Relaxed structures from a DFT study of Hf on Al's site next to Zr on Al's site in AlN (P63mc)

They can include metastable forms, forms that only their symmetry keeps from distorting, and reference structures, such as a clean host or a free molecule. Many lattices were held, and may come from another functional. Learned potentials proposed many of the starting structures, and made any amorphous part.

A supercell with the defect (78 Al, 1 Hf, 80 N and 1 Zr atoms, charge +1, net moment 1 μB), relaxed in HSE06:
160
Lattice="-12.4285 0 0 6.2142 -5.3817 9.9579 -1.5536 13.4542 0" pbc="T T T"
Al -3.112 1.803 0.003
Al -7.743 4.532 0.004
Al -4.662 4.488 0.003
Al -9.31 7.158 0.002
Al -6.203 7.183 0.008
Al -3.123 7.166 0.007
Al -7.751 9.849 0.003
Al -4.668 9.865 0.005
Al -9.265 12.525 0.001
Al -6.211 12.554 0.003
N -7.76 -0.903 1.907
N -4.657 -0.894 1.904
N -1.555 -0.897 1.902
N -6.214 1.788 1.895
N -3.103 1.795 1.9
N 0.009 1.79 1.891
N -10.876 4.487 1.898
N -7.766 4.489 1.904
N -4.662 4.48 1.904
N -1.553 4.484 1.896
N -9.319 7.167 1.902
N -6.211 7.176 1.913
N -3.111 7.17 1.91
N -0.001 7.18 1.894
N -10.871 9.868 1.887
N -7.762 9.859 1.909
N -4.662 9.867 1.912
N -1.56 9.863 1.899
N -10.879 -0.917 2.037
N -9.31 1.811 2.019
Al -7.734 0.878 2.543
Al -4.652 0.898 2.494
Al -1.554 0.898 2.494
Al -9.321 3.635 2.535
Al -6.214 3.585 2.489
Al -3.103 3.588 2.487
Al -0.001 3.593 2.493
Al -10.88 6.285 2.489
Al -7.763 6.285 2.498
Al -4.663 6.272 2.494
Al -1.55 6.277 2.483
Al -9.319 8.961 2.482
Al -6.209 8.966 2.503
Al -3.113 8.963 2.493
Al 0.001 8.969 2.484
Al -10.838 11.638 2.547
Al -1.591 11.636 2.535
Al -7.754 11.656 2.489
Al -4.664 11.66 2.497
Al -10.888 0.905 2.565
N -9.311 -1.799 4.421
N -6.216 -1.784 4.38
N -3.107 -1.791 4.401
N -0.009 -1.797 4.412
N -7.761 0.894 4.419
N -4.66 0.902 4.389
N -1.548 0.9 4.388
N 1.547 0.903 4.434
N -9.325 3.601 4.414
N -6.219 3.581 4.384
N -3.099 3.583 4.383
N 0.003 3.586 4.389
N -7.767 6.279 4.401
N -4.662 6.27 4.399
N -1.544 6.272 4.377
N 1.55 6.278 4.385
N -9.331 8.967 4.372
N -6.211 8.968 4.421
N -3.104 8.97 4.396
N 0.004 8.97 4.38
Al -3.093 7.164 4.947
Al -7.79 9.878 4.945
Al -7.762 -0.898 5.003
Al -4.667 -0.89 4.972
Al -1.552 -0.888 4.985
Al 1.552 -0.901 4.991
Al -9.319 1.801 4.994
Al -6.208 1.795 4.993
Al -3.103 1.792 4.977
Al -0.006 1.802 5.001
Al -7.764 4.48 4.983
Al -4.657 4.463 4.96
Al -1.55 4.482 4.976
Al 1.547 4.491 4.992
Al -9.331 7.178 4.966
Al -6.212 7.162 4.984
Al 0 7.175 4.973
Al -4.649 9.873 4.981
Al -1.541 9.864 4.973
Al 1.553 9.858 4.987
N -6.258 -3.561 6.826
N -3.082 7.16 6.835
N -3.09 -3.582 6.914
N 0.026 -3.581 6.86
N 3.103 -3.585 6.878
N -7.776 -0.888 6.891
N -4.675 -0.889 6.868
N -1.543 -0.887 6.876
N 1.552 -0.896 6.887
N -6.217 1.795 6.886
N -3.103 1.782 6.875
N 0.001 1.799 6.89
N 3.103 1.794 6.887
N -4.654 4.448 6.853
N -7.771 4.469 6.874
N -1.549 4.478 6.876
N 1.551 4.488 6.886
N -9.337 7.185 6.862
N -6.209 7.156 6.92
N 0 7.176 6.872
Al -6.267 9.001 7.343
Al -3.109 -1.745 7.433
Al -4.608 6.235 7.387
Al -7.815 6.256 7.431
Al -3.052 8.944 7.394
Al -6.227 -1.78 7.46
Al 0.004 -1.793 7.463
Al 3.102 -1.792 7.47
Al -7.774 0.905 7.474
Al -4.663 0.905 7.467
Al -1.547 0.904 7.474
Al 1.552 0.897 7.472
Al -6.215 3.586 7.463
Al -3.094 3.571 7.461
Al 0.003 3.588 7.478
Al 3.097 3.582 7.471
Al -1.538 6.266 7.467
Al 1.546 6.279 7.469
Al 0.011 8.966 7.465
Al 3.094 8.974 7.457
N -4.847 -4.364 9.205
N -1.384 -4.55 9.285
N -3.113 -1.651 9.329
N -4.498 6.15 9.274
N 4.514 6.209 9.319
N 1.586 -4.492 9.364
N 4.627 -4.485 9.362
N -0.004 -1.796 9.372
N 3.101 -1.789 9.372
N -6.238 -1.75 9.364
N -4.674 0.931 9.367
N -1.534 0.915 9.371
N 1.548 0.89 9.375
N 4.649 0.914 9.373
N -3.075 3.549 9.364
N -6.222 3.603 9.369
N 0.009 3.583 9.375
N 3.081 3.563 9.372
N -1.519 6.252 9.37
N 1.527 6.271 9.368
Hf -3.081 -3.639 9.924
Al -6.315 -3.523 9.95
Al -4.618 4.404 9.948
Zr -6.142 7.158 9.924
Al 0.076 -3.583 9.955
Al 4.64 -0.871 9.957
Al -4.692 -0.844 9.956
Al -6.228 1.805 9.955
Al 4.617 4.443 9.956
Al 3.048 7.176 9.956
